Task: estimate the PBE result for LiLaSn (111) (No. 216).
Answer: surface formation energy 0.65 J/m²

Task: estimate the r²SCAN result for La$_{2}$MgCu$_{2}$ (No. 127).
Answer: ΔH$_{f}$ -0.18 eV atom⁻¹

Task: estimate the r²SCAN result for lithium zinc vanadate (No. 146).
Answer: calculated bandgap 3.73 eV

Q: What does RPBE give for the (001) surface of WMoC2 (Imm2)?
A: The RPBE adsorption energy of N is -0.55 eV.

Q: What does r2SCAN+rVV10 give for lutetium orthothiophosphate (001) (No. 2)?
A: The surface formation energy is 0.12 J/m².

Q: What does HSE06+D3 give for ThCdAsN (No. 166)?
A: The calculated minimum direct band gap is 1.32 eV, the density ρ is 9.03 g/cc and the energy relative to the most stable decomposition products is -58 meV atom⁻¹.

Task: estimate the HSE06 result for NaNdTi$_{2}$O$_{6}$ (No. 31) (remark: 4f levels left out).
Answer: calculated bandgap 3.86 eV

Q: What does HSE06 give for CaBeO$_{2}$ (No. 122)?
A: The calculated minimum direct band gap is 6.75 eV.

Task: estimate the r²SCAN result for PbFCl-type lanthanum oxide chloride.
Answer: hole self-trapping energy 0.51 eV and depth of the hole polaron level 1.43 eV

Task: estimate the HSE06 result for Sc$_{2}$AlF$_{9}$ (No. 164).
Answer: calculated minimum direct band gap 9.03 eV

Q: What does r²SCAN give for PaOsSi$_{3}$ (No. 107)?
A: The largest local moment is 0.51 μ_B, the saturation magnetization is 0.00 T, the magnitude of the spin polarization at the Fermi level is 0.0 % and the lowest energy among non-FM spin configurations, referenced to FM is -12 meV per magnetic atom.

Task: estimate the PBE result for tetragonal BaNi$_{2}$As$_{2}$ (001) (No. 139) (spin-unpolarized).
Answer: surface formation energy 0.62 J/m²